Calculated properties

- Fm-3m Pt(110) on P4/mmm MnIr(110), fit 3: r2SCAN+rVV10 separation work 4.57 J/m², minimum interfacial distance 2.31 Å, contact potential V_c 0.523 eV
- rhombohedral Ga2O3(10-11)/monoclinic ScNbO4(010) junction, lattice match 2: r2SCAN+rVV10 separation work 1.31 J/m², minimum interfacial distance 1.98 Å, interface dipole 0.737 eV